Calculated properties

bare Mo(110), H2 adsorbed on a full inhibitor layer of acetic acid (bound by AcOH → C2H3O* + O* + ½ H2; 3.9 per nm²), 1.54 nm² cell | r2SCAN+rVV10 (remark: this method missed its lab check on layers' densities and losses) | molecular adsorption energy (negative if bound): -0.07 eV
methylated amorphous SiO2 (a model of SiOCH), with 2.8 Si-CH3 and 1.4 OH per nm², (ethylcyclopentadienyl)(pyrrolyl)ruthenium adsorbed on a full inhibitor layer of (dimethylamino)trimethylsilane (bound by SiMe3(NMe2) + H* → SiC3H9* + C2H7N; 0.7 per nm²), 1.45 nm² cell | ωB97M-V//r2SCAN+rVV10 (remark: not checked against measurements; one patch of a glass that a learned potential made; the slab may have a lower form) | molecular adsorption energy (negative if bound): -0.78 eV
amorphous WO3 with 4.1 OH per nm² (a model of tungsten's native oxide), acetylacetone (enol) adsorbed, 1.46 nm² cell | r2SCAN+rVV10 (remark: not checked against measurements; one patch of a glass that a learned potential made) | molecular adsorption energy (negative if bound): -1.13 eV
(111) face of TiN with a complete fluorine adlayer in the bulk-continuation nitrogen sites, butanethiol adsorbed, cell footprint 0.93 nm² | RPBE//r2SCAN+rVV10 (remark: not checked against measurements) | molecular adsorption energy (negative if bound): 0.28 eV